Calculated properties

Crystal; Space group; Case; Functional; Remark; Surface energy [J/m2]
SrCu2O2; I41/amd; (100) surface; DFT-r2SCAN; may be polar; 1.0